Simulation summary

the surface step Ni(CH2CHCH2)2* → Ni(CH2CHCH2)(CH2CHCH)* + H* on the Ni termination of δ-Ni2Si(100) (cell axes b < a < c) covered beforehand with 6.7 CH3 per nm² (surface cell area 1.05 nm²) was studied in harmonic transition-state theory on RPBE//rev-vdW-DF2 (remark: the surface itself rearranges; the layer rearranges into a higher form than its reference, and a lower one may exist; getting through the layer probably has a higher barrier; may be too fast, as any rise to the separated fragments isn't counted; the reactant is unbound in this method, so this means little), where its log10 of the forward rate constant in s⁻¹ at 200 °C equals -11.2, its log10 of the forward rate constant in s⁻¹ at 300 °C equals -7.2 and its log10 of the forward rate constant in s⁻¹ at 400 °C equals -4.4.

the reaction Ru(C6H6)(chd)* → Ru(cyclo[CH2CHCHCHCHCH])(C6H6)* + H* on Ru(10-15) (chd: 1,3-cyclohexadiene) was studied in harmonic transition-state theory on RPBE//rev-vdW-DF2 (remark: an adsorbate's ring lies on the surface, and has nearly left its metal; DFT didn't follow the whole path), where its log10 of the forward rate constant in s⁻¹ at 200 °C equals 6.7, its log10 of the forward rate constant in s⁻¹ at 300 °C equals 7.7, its log10 of the forward rate constant in s⁻¹ at 400 °C equals 8.4 and its log10 of the reverse rate coefficient in s⁻¹ per surface site at 300 °C, for unit coverages of the reacting species equals -10.6.